DFT results

- the reaction IrCl(CO)3* + O* → IrCl(CO)2* + CO2* on Ir(111): rev-vdW-DF2 (remark: the saddle is only one stage's, and another may be higher; DFT didn't follow the whole path) d(Ir–C) at the transition state for the bond being cleaved 2.56 Å, length of the forming C-O bond in the transition state 1.89 Å, ν‡ (magnitude of the imaginary frequency, fixed slab) 397 1/cm, transition-state net Bader charge of the adsorbate -0.98 e, ZPE(TS) − ZPE(reactant state) -0.02 eV